Computed values

Cs5GdS4 (cesium gadolinium sulfide) [C2/c] by GGA-PBE => total magnetic moment per atom 0.70 Bohr magnetons per atom
LiTlPdF6 (lithium thallium palladium fluoride) [P312] by r²SCAN => total magnetic moment per atom 0.00 Bohr magnetons per atom
Mn3PdRh2Te3 (manganese palladium rhodium telluride) [Imm2] by r²SCAN => total magnetic moment per atom 1.46 Bohr magnetons per atom
VWCl5 [C2/m] by r2SCAN+U+rVV10 => total magnetic moment per atom 0.00 Bohr magnetons per atom
KBiHf2O6 [Pmn21] by GGA-PBE => total magnetic moment per atom 0.00 Bohr magnetons per atom
CaMg2SbAs [P3m1] by r²SCAN => total magnetic moment per atom 0.00 Bohr magnetons per atom
PTeO4F [Cc] by r²SCAN => total magnetic moment per atom 0.00 Bohr magnetons per atom
Fe9Ge3O16 [C2] by r²SCAN => total magnetic moment per atom 1.00 Bohr magnetons per atom
KAuO (potassium gold oxide) [I4/mmm] by r2SCAN+rVV10 => total magnetic moment per atom 0.00 Bohr magnetons per atom
CuMn2Cr2O8 (copper manganese chromium oxide) [Imm2] by r²SCAN (remark: the magnetic order is undecided) => total magnetic moment per atom 0.85 Bohr magnetons per atom
Ti4BeSi3 (titanium beryllium silicide) [I4/mcm] by r²SCAN => total magnetic moment per atom 0.00 Bohr magnetons per atom
Ti2TaGeB4 [P3m1] by r²SCAN => total magnetic moment per atom 0.00 Bohr magnetons per atom
BaCu3O4 (barium copper oxide) [Cmmm] by r2SCAN+rVV10 => total magnetic moment per atom 0.00 Bohr magnetons per atom
alpha-Cs2CdI4 [P21/m] by r2SCAN+rVV10 => total magnetic moment per atom 0.00 Bohr magnetons per atom
Bi2RhS4Br [C2/m] by r2SCAN+D3 => total magnetic moment per atom 0.00 Bohr magnetons per atom
Mn2CrWO6 [P1] by r2SCAN+U => total magnetic moment per atom 0.60 Bohr magnetons per atom